[DFT-PBEsol] ordered Al0.6In0.4N [Immm] (remark: without LO-TO splitting): highest-frequency Γ mode without LO–TO splitting = 717 cm^-1
[GFN1-xTB (tight binding)] Ga2AlAs3 [I-4m2], +2.4% biaxial strain in the (001) plane (remark: without LO-TO splitting): highest-frequency Γ mode without LO–TO splitting = 317 cm^-1
[SevenNet-0 (machine-learned potential)] Ir2Pt7 [P-31m] (remark: without LO-TO splitting): highest-frequency Γ mode without LO–TO splitting = 141 cm^-1
[DFT-PBEsol] MgAg2SiSe4 [I-42m] (remark: without LO-TO splitting): highest-frequency Γ mode without LO–TO splitting = 404 cm^-1
[DFT-PBEsol] ordered Ge0.25Si0.75O2 [Cmmm], on the lattice of SnSi3O8 (remark: without LO-TO splitting): highest-frequency Γ mode without LO–TO splitting = 817 cm^-1
[MACE-MPA-0+D3(BJ) (machine-learned potential)] ScHOSe [Cmc2_1] (remark: without LO-TO splitting): highest-frequency Γ mode without LO–TO splitting = 2111 cm^-1
[DFT-PBEsol] Sc2HfPd [P4/mmm] (remark: without LO-TO splitting): highest-frequency Γ mode without LO–TO splitting = 246 cm^-1
[SevenNet-l3i5 (machine-learned potential)] Gd4PtHg2Ga [Pmmm], -1.5% uniaxial strain along [010] (remark: without LO-TO splitting): highest-frequency Γ mode without LO–TO splitting = 130 cm^-1
[PET-MAD-S 1.6 (machine-learned potential)] Zr2Au2Al3Ga [Fmmm] (remark: without LO-TO splitting): highest-frequency Γ mode without LO–TO splitting = 340 cm^-1
[DFT-PBEsol] Tl2CuAuI6 [I4/mmm] (remark: without LO-TO splitting): highest-frequency Γ mode without LO–TO splitting = 242 cm^-1
[PET-OMat-S (machine-learned potential)] Y3PdZn2 [P4/mmm] (remark: without LO-TO splitting): highest-frequency Γ mode without LO–TO splitting = 163 cm^-1
[MACE-MPA-0 (machine-learned potential)] MoNbCN [C2/m] (remark: without LO-TO splitting): highest-frequency Γ mode without LO–TO splitting = 505 cm^-1